DFT results

1. Fe₄Ni₃ (P1̄, no. 2): DFT-r2SCAN nearest-neighbour Ni–Ni distance 2.47 Å, nearest-neighbour bond length d(Fe–Ni) 2.48 Å
2. BaTmNpO₆ (P3̄1c, no. 163): DFT-HSE06 (remark: 4f levels left out) calculated minimum direct energy gap 3.19 eV, calculated Eg^SOC 2.84 eV, calculated direct gap Eg,dir with spin-orbit coupling included 2.86 eV
3. MgGa₆Al₅ (C2/m, no. 12): DFT-r2SCAN formation energy 0.07 eV/atom
4. TiCrGaC (P3̄m1, no. 164): DFT-r2SCAN partial DOS of Ti 3d states at EF per eV and Ti atom 0.50, partial DOS of Cr 3d states at EF per eV and Cr atom 0.57, partial DOS of Ga 4s states at EF per eV and Ga atom 0.031, partial DOS of Ga 4p states at EF per eV and Ga atom 0.25, partial DOS of C 2p states at EF per eV and C atom 0.070
5. IrNb₃Te₆ (P6₃22, no. 182): DFT-r2SCAN partial DOS of Ir 5d states at EF per eV and Ir atom 0.84, partial DOS of Nb 4d states at EF per eV and Nb atom 0.88, partial DOS of Te 5s states at EF per eV and Te atom 0.037, partial DOS of Te 5p states at EF per eV and Te atom 0.19
6. VTe4I (P-1): r²SCAN+rVV10 number of electrons in occupied 5p states per I atom 5.4, centre of gravity of the occupied I 5p states with respect to the top of the valence band -1.86 eV
7. CoHF₃ (P2₁/c, no. 14): r²SCAN+U+rVV10 shifted to the HSE06 gap direct optical absorption onset E_onset at 1 μm⁻¹ 5.20 eV, calculated onset–gap separation (E_onset − E_gap) 0.12 eV, direct optical absorption onset E_onset at 10 μm⁻¹ 7.62 eV, α_direct at λ = 589 nm 0.00 per μm, ideal solar conversion efficiency of a 0.5 micron thick PV cell without phonon-assisted absorption 0.0 %
8. NaNpO₂(OH)₂ (P2₁2₁2₁, no. 19): r²SCAN shifted to the HSE06 gap RI (long-wavelength limit) 1.79, ion-clamped dielectric constant 3.22, index of refraction at 589 nm 1.82, long-wavelength birefringence 0.215, birefringence at a wavelength of 589 nm 0.219, Abbe number 40
9. Rh₂Pt₃Cu₃ (Immm, no. 71): DFT-r2SCAN mean atomic volume 13.7 Å³ per atom
10. Mg₈IrPt₂ (C2/m, no. 12): DFT-r2SCAN interband contribution to ε2 at 3 eV 9.8, interband contribution to ε2 at 5 eV 3.7
11. Y3In3PaSe8 (R-3m): r²SCAN+rVV10 shifted to the HSE06 gap RI (long-wavelength limit) 2.68, ion-clamped dielectric constant 7.19, index of refraction at 589 nm 2.93, long-wavelength birefringence 0.074, birefringence at a wavelength of 589 nm 0.154, direct optical absorption onset E_onset at 1 μm⁻¹ 1.63 eV
12. Ba₃CuSb₂O₉ (Cmc2₁, no. 36): DFT-r2SCAN size of the spin moment per copper atom with spin-orbit interaction included 0.65 μ_B